enargite-type Cu₃PSe₄
functional: r2SCAN
energy released on O₂ uptake: 5.59 eV per molecule
O₂ uptake by weight in the first reaction step: 7.4 %

sulvanite-type Cu₃NbTe₄
functional: r²SCAN+rVV10
energy released on O₂ uptake: 6.44 eV per molecule
O₂ uptake by weight in the first reaction step: 5.0 %

Au3PSe4 [Pmn21]
functional: r2SCAN
remark: the crystal is unstable
energy released on O₂ uptake: 7.18 eV per molecule

Y₂SiSe [I4₁/amd]
functional: r²SCAN+rVV10
remark: the crystal is unstable
energy released on O₂ uptake: 11.60 eV per molecule

InGaSeS₂ [Cmc2₁]
functional: r²SCAN+rVV10
energy released on O₂ uptake: 4.67 eV per molecule
O₂ uptake by weight in the first reaction step: 4.9 %

orthorhombic MgSiN₂ [Pna2₁]
functional: r2SCAN
energy released on O₂ uptake: 6.92 eV per molecule
O₂ uptake by weight in the first reaction step: 19.9 %

Cu₃AsSe₄ [Pmn2₁]
functional: r2SCAN
remark: the crystal is unstable
energy released on O₂ uptake: 4.04 eV per molecule

Na₂HgTe₂ [Ibam]
functional: r²SCAN+rVV10
remark: the crystal is unstable
energy released on O₂ uptake: 4.51 eV per molecule

OsAsP [P2/m]
functional: r2SCAN
remark: the crystal is unstable
energy released on O₂ uptake: 5.30 eV per molecule

LiSbS [P4/nmm]
functional: r²SCAN+rVV10
remark: the crystal is unstable
energy released on O₂ uptake: 5.65 eV per molecule

RuAsP [P2/m]
functional: r2SCAN
remark: the crystal is unstable
energy released on O₂ uptake: 5.48 eV per molecule

Cu₂Ga₂TeS₃ [C2]
functional: r²SCAN+rVV10
remark: the crystal is unstable
energy released on O₂ uptake: 7.27 eV per molecule

YBiTe3 [R3m]
functional: r²SCAN+rVV10
remark: the crystal is unstable
energy released on O₂ uptake: 8.67 eV per molecule

PtAsP [P213]
functional: r2SCAN
remark: the crystal is unstable
energy released on O₂ uptake: 5.10 eV per molecule

Rb₃AsS₃ [P2₁3]
functional: r²SCANh
energy released on O₂ uptake: 4.92 eV per molecule
O₂ uptake by weight in the first reaction step: 9.0 %

KInTe₂ [I4/mcm]
functional: r²SCAN+rVV10
energy released on O₂ uptake: 4.54 eV per molecule
O₂ uptake by weight in the first reaction step: 5.9 %